First-principles data

1. CaAg2F6 (#2): hybrid DFT (HSE06) largest magnitude of the magnetisation integrated over one Ag-centred atomic sphere 0.62 μB, largest magnitude of the magnetisation integrated over one F-centred atomic sphere 0.11 μB
2. CrNi2Zn (#123): r²SCAN+SOC MCA constant 0.21 MJ/m³, E_MAE 0.061 meV per magnetic atom